According to B3LYP-D4/C-PCM, the reaction intermediate for Ge–Si bond cleavage by F⁻ in GeH2(SiH3)-SiH3 (SiGe cluster model) in aqueous solution (4 further explicit waters, etchant at 1 mol/L, direct path with no adduct; at this point: with the bond broken and a new group on the center) has a Ge–Si distance to the leaving group of 4.471 Å.
According to r2SCAN+rVV10, the ligand transfer F* + AlCl3 → Cl* + AlFCl2, which hands Cl to a top Si atom (originally bonded to 3 N and 1 F) on (0001) surface of β-Si3N4 covered with 6.0 F/nm² and 6.0 NH/nm² (1.50 nm² slab cell) (remark: not checked against measurements) has an E_ads before reaction (negative = bound) of -1.05 eV, a ΔEr from isolated reactants to desorbed products of 0.42 eV, a reaction energy from the separated reactants to the adsorbed products, before desorption of -0.72 eV and a product desorption energy of 1.14 eV.
At the ωB97M-V//ωB97X-D3(BJ) level, the gas-phase dissociation CrO2H(NMe2) → CrO2(NMe2) + H (remark: not checked against measurements; unsure, as CCSD(T) disagrees; the double hybrid and the other functionals disagree) shows a BDE at 0 K of 2.24 eV.
At the HSE06 ΔSCF on r2SCAN+rVV10 geometries level, a C atom (in C4H10AlO; bonded to 3 H and Al) of the adsorbed product of the step O-H* + AlMe2(OiPr) → O-AlMe(OiPr)* + CH4 on hydroxylated hexagonal La2O3(0001), with 10.0 OH per nm² (coverage 0.83 per nm²) (remark: not checked against measurements; one of several forms of this termination; the surface is metastable, as it has a lower form; the product may have lower forms; a little less sure, as it converged slowly) shows a C 1s core-level shift with respect to C bound to 3 H and Al in gaseous dimethylaluminum isopropoxide of -1.92 eV.
At the PBEsol on HSE06 geometries level, a nitrogen–scandium defect pair (N_O–Sc_Zr) in monoclinic O2Zr (P21/c) (charge -1, spin 1/2, on the O site with 4 Zr at a mean 2.21 Å, about C1 symmetry, nucleus: N with 3 Zr at 2.15 to 2.21 Å and 1 Sc at 2.56 Å, part of the defect and with the most spin) (remark: this charge is never the stable one) shows an isotropic hyperfine parameter A_iso of ¹⁴N of 12.9 MHz, a dipolar hyperfine coupling T of ¹⁴N (A∥ = A_iso + 2T) of 30.9 MHz, a ¹⁴N NQCC of 5.50 MHz and a N↑ − N↓ in the atom's Voronoi cell of 0.706 electrons.
At the optB88-vdW//rev-vdW-DF2 level, the reaction Al(CH3CH(CH2)CH3)3* → Al(CH3CH(CH2)CH3)2* + CH3CH(CH2)CH3* on Al-terminated RuAl(100) precovered with 1.9 Me-amd per nm² (1.61 nm² cell, Me-amd: N,N'-dimethylacetamidinate) (remark: the same calculation in rev-vdW-DF2 missed its lab check on clean surfaces' barriers; the barrier may be far too high, as the path may not begin at the reactant's lowest pose; the saddle has no imaginary mode on a rigid slab) shows a reaction barrier measured from the adsorbed reactant of 0.55 eV.
According to LAK on r2SCAN geometries, an O atom (bonded to 2 Ga and 1 Zn; to 2 Ga and 2 Zn without the defect; 2.62 Å from the defect) at an O vacancy (charge +2; the missing O was bonded to 1 In, 1 Ga and 2 Zn; nearest metals Zn at 2.2 Å, Zn at 2.4 Å, Ga at 2.5 Å, In at 2.6 Å and Ga at 3.5 Å) in InGaZnO4 in the amorphous phase (remark: such values missed their lab check; a learned potential made the glass) has a ¹⁷O quadrupolar coupling constant C_Q of 3.24 MHz.
According to B2GP-PLYP-D3(BJ)//ωB97X-D3(BJ), the gas-phase dissociation NbF4(OiPr) → NbF4 + OiPr (remark: not checked against measurements) has a BDE at 0 K of 4.21 eV.
At the RPBE on r2SCAN geometries level, an Rh atom inserted into amorphous Ti37Al27C36 (relaxation started from the biggest holes in the network, averaged over sites) (remark: the same calculation in r2SCAN missed its lab check; a learned potential made the glass; other atoms move most in some hops; some hops don't start from their lowest state; single hops understate the barrier to diffusion) shows a solution energy at the transition state of the lowest-barrier hop (bulk Rh reference) of -0.55 eV.
According to r2SCAN+rVV10 on rev-vdW-DF2 geometries, an ordered monolayer of the carboxylic acid C11H5F17O2 (R-COOH → RCOO* + H*, R = 1H,1H,2H,2H-perfluorodecyl, H* on a surface anion) on bare wurtzite ZnO(10-10) (1-molecule cell, 2.98 molecules/nm²) (remark: not checked against measurements) has a reaction energy per molecule relative to the uncoated surface and gas-phase molecules (negative = favorable) of -3.39 eV.
At the HSE06 on r2SCAN+rVV10 geometries level, zinc-blende AlN co-doped with 8.33% Ti on the cation sublattice and 8.33% C on the anion sublattice (0 GPa, Al44Ti4C4N44 quasirandom supercell, single configuration) (remark: not checked against measurements) shows a ΔE vs. wurtzite (B4) of 54.0 meV per formula unit.
At the level of a mean-field microkinetic model on optB88-vdW//rev-vdW-DF2 (worse than guessing on published processes), thermal atomic layer deposition of Co on Co(0001) from CoCl2 and Si2H6, with CoCl2 dosed first (doses: 10 Pa for 2 s then 100 Pa for 10 s, with 5 s purges) (remark: this model missed its lab check; growth may be false or begin too cold, as the functionals may put it too far downhill; some by-products' volatility is assumed; self-limited growth) shows a net Co atom uptake per ALD cycle at 100 °C of 19 atoms/nm², a net Co atom uptake per ALD cycle at 200 °C of 18 atoms/nm², a net Co atom uptake per ALD cycle at 300 °C of 18 atoms/nm² and a net Co atom uptake per ALD cycle at 400 °C of 20 atoms/nm².
According to r2SCAN+rVV10, the reaction Al-N + H2 → Al-H + H-N of one molecule with one Al-N bond in Al3O3N glass (for one 2.04 Å bond picked to give a low-energy transition state, where N bonded to 4 Al (at 107°, 110° and 112° to the bond) is displaced from Al bonded to 1 O and 3 N) (remark: a learned potential made the glass; other bonds change too) has a zero-point energy correction to the transition-state energy relative to the free gas and the empty glass of 0.18 eV.
According to r2SCAN on r2SCAN+rVV10 geometries, the adsorbed product of the step N-H* + SiCl4 → N-SiCl3* + HCl on AlN(10-10), with one NH2 on each top Al and one H on each top N (coverage 1.08 per nm²) (remark: the product may have lower forms) has an adsorbate-induced VL shift vs. the surface before adsorption of 1.88 eV.
At the RPBE on r2SCAN geometries level, sodium diffusion by exchange with a vacancy in RuSi (Pm-3m) (substitutional on the Ru site, paired with V_Ru) (remark: the same calculation in r2SCAN missed its lab check; an upper bound; sensitive to the numerical settings) shows an Ea for diffusion at constant cv of 3.11 eV.
At the LAK on r2SCAN geometries level, an O atom (bonded to 2 Ga and 1 Zn; 3.84 Å from the defect) at interstitial H (charge +1; as a hydroxyl; nearest metals Ga at 2.4 Å, Ga at 2.4 Å, Ga at 2.8 Å, Zn at 2.9 Å and Ga at 3.0 Å) in amorphous Ga-Zn oxide (Ga:Zn = 5:1) (remark: such values missed their lab check; a learned potential made the glass) shows a ¹⁷O quadrupolar coupling constant C_Q of 4.84 MHz.